Simulation summary

CoNi2 (Immm), (001) surface, 7.3 Å film by r²SCAN -> mean density of states in a window of roughly ±0.2 eV centred on EF 0.822 states/eV per atom, spin polarisation of the electronic states near the Fermi level -66.32 %, largest atomic spin magnetic moment 1.923 μ_B
YRh2Zn2(100) surface (P4/mbm, tetragonal), 14.4 Å thick film by HSE12 -> mean density of states in a window of roughly ±0.2 eV centred on EF 0.281 states/eV per atom
Ni3AgSn2Bi(010) surface (Cm, monoclinic), 4.2 Å thick film by r²SCAN+rVV10 -> mean density of states in a window of roughly ±0.2 eV centred on EF 0.807 states/eV per atom
Ta2CoAl3(10-10) surface (P63/mmc, hexagonal), 4.4 Å thick film by HSE06 -> mean density of states in a window of roughly ±0.2 eV centred on EF 0.459 states/eV per atom, spin polarisation of the electronic states near the Fermi level 13.77 %, largest atomic spin magnetic moment 1.354 μ_B
Mg3IrCu(100) surface (Cmcm, orthorhombic), 8.9 Å thick film by MS-B86bl (remark: doubtful) -> mean density of states in a window of roughly ±0.2 eV centred on EF 0.463 states/eV per atom
Hf2MoSi2 (P4/mbm, tetragonal) by PBEsol -> mean density of states in a window of roughly ±0.2 eV centred on EF 0.316 states/eV per atom, G_Hill 120.9 GPa, Hill Young's modulus EH 298.2 GPa, single-crystal elastic constant C11 339.6 GPa, single-crystal elastic constant C12 132.8 GPa, single-crystal elastic constant C13 116.4 GPa
CaMg2Rh (Pnma), (010) surface, 3.9 Å film by r²SCAN+SOC -> mean density of states in a window of roughly ±0.2 eV centred on EF 0.454 states/eV per atom
Au3AgIn5(100) surface (I-4m2, tetragonal), 6.9 Å thick film by r²SCAN (remark: doubtful) -> mean density of states in a window of roughly ±0.2 eV centred on EF 0.352 states/eV per atom
Cu5Si (P-62m, hexagonal) by r²SCAN -> mean density of states in a window of roughly ±0.2 eV centred on EF 0.307 states/eV per atom
Rh2ZnGe (Fm-3m), (110) surface, 6.3 Å film by HSE12s -> mean density of states in a window of roughly ±0.2 eV centred on EF 0.382 states/eV per atom
HfTiSi(010) surface (Pnma, orthorhombic), 7.3 Å thick film by r²SCAN -> mean density of states in a window of roughly ±0.2 eV centred on EF 0.979 states/eV per atom
URh2Ge2(100) surface (P4/nmm, tetragonal), 6.2 Å thick film by HSE06 (remark: not the ground state) -> mean density of states in a window of roughly ±0.2 eV centred on EF 0.345 states/eV per atom, spin polarisation of the electronic states near the Fermi level 5.33 %, largest atomic spin magnetic moment 2.614 μ_B
ordered ScAs0.5Sb0.5(110) surface (P4/mmm, tetragonal), 8.4 Å thick film by r²SCAN -> mean density of states in a window of roughly ±0.2 eV centred on EF 0.130 states/eV per atom
Sr2Ag2In, (101) thin film, thickness: approx. 9 Å, indexing: ordered cell, substitution: Ba for outermost Sr by HSE06 -> mean density of states in a window of roughly ±0.2 eV centred on EF 0.524 states/eV per atom
Mn2Fe3Al4 (P-3m1), (10-10) surface, 7.1 Å film by HISS -> mean density of states in a window of roughly ±0.2 eV centred on EF 0.252 states/eV per atom, spin polarisation of the electronic states near the Fermi level -13.19 %, largest atomic spin magnetic moment 4.172 μ_B
SrLaCo(100) surface (Cmcm, orthorhombic), 7.8 Å thick film by HSE06 -> mean density of states in a window of roughly ±0.2 eV centred on EF 0.717 states/eV per atom, spin polarisation of the electronic states near the Fermi level -11.13 %, largest atomic spin magnetic moment 1.985 μ_B
BaPdSn(001) surface (P213, cubic), 14.2 Å thick film by BEEF-vdW -> mean density of states in a window of roughly ±0.2 eV centred on EF 0.540 states/eV per atom
Ni4Al(001) surface (Imma, orthorhombic), 11.9 Å thick film by optPBE-vdW -> mean density of states in a window of roughly ±0.2 eV centred on EF 1.129 states/eV per atom, spin polarisation of the electronic states near the Fermi level -33.21 %, largest atomic spin magnetic moment 0.285 μ_B
ZrAu2, (110) thin film, ~10 Å thick, outermost Au replaced by Pd by r²SCAN -> mean density of states in a window of roughly ±0.2 eV centred on EF 0.503 states/eV per atom
Sc5HfN4(100) surface (C2/m, monoclinic), 20.2 Å thick film by PBEsol -> mean density of states in a window of roughly ±0.2 eV centred on EF 0.447 states/eV per atom
YCu4P2(001) surface (P42/mnm, tetragonal), 7.5 Å thick film by optB86b-vdW -> mean density of states in a window of roughly ±0.2 eV centred on EF 0.290 states/eV per atom
Ag3Al, (11-20) thin film, approximately 9 Å thick by PBEsol -> mean density of states in a window of roughly ±0.2 eV centred on EF 0.316 states/eV per atom
Zr2O(001) surface (P42/mnm, tetragonal), 4.9 Å thick film by r²SCAN+D3(BJ)-ATM -> mean density of states in a window of roughly ±0.2 eV centred on EF 0.657 states/eV per atom
Hf5Ru4Zn(101) surface (P4/mmm, tetragonal), 12.6 Å thick film by PBEsol (remark: doubtful) -> mean density of states in a window of roughly ±0.2 eV centred on EF 0.587 states/eV per atom